formula  space group  system  theory  remark  result
alpha-quartz SiO₂  P3₂21  substitutional tin impurity at the silicon site neighboring a substitutional fluorine impurity at the oxygen site, total magnetic moment 1 μB for q = 0 and 0 μB for q = -1, metastable configuration at q = 0  DD-r2SCAN  it has rearranged away from the named sites  (-/0) level relative to the valence band maximum 6.04 eV; (-/0) level's depth below the conduction band minimum 4.54 eV
beta-Ga₂O₃  C2/m  substitutional carbon impurity at the oxygen site, Wyckoff position 4i, 3-fold coordinated by Ga, average bond length 1.87 Å  DD-RSH-CAM  an unsure finite-size correction; the host's gap may be too wide  (4+/6+) level relative to the valence band maximum 2.97 eV; (4+/6+) level's depth below the conduction band minimum 2.75 eV
Si-I  -  tellurium substitutional neighboring an antimony substitutional, net magnetization 1 μB (q = +2), 0 μB (q = +1)  r²SCAN  it has rearranged away from the named sites; the pair isn't bound at some charges; this method missed its lab check  (+/2+) level relative to the valence band maximum 0.08 eV; (+/2+) level's depth below the conduction band minimum 0.69 eV
4H-SiC  P63mc  S on C's site next to interstitial N, on the hexagonal site of C, net spin 0 μB at charge +1 and 1 μB at charge 0, in a metastable form at charge 0  r²SCAN  one charge is never the lowest (negative U); this method missed its lab check  (0/+) level relative to the valence band maximum 2.44 eV; (0/+) level's depth below the conduction band minimum 0.17 eV